When Pd5InP (P4/mmm) is calculated with PBEsol+DMFT, the largest screened d-shell local moment in the paramagnetic phase is 0.012 μB, the largest instantaneous d-electron local moment is 0.740 μB and the quasiparticle mass enhancement is 1.033. When KRbNa2S2 (P4mm) is calculated with AM05, the computed band gap is 2.43 eV.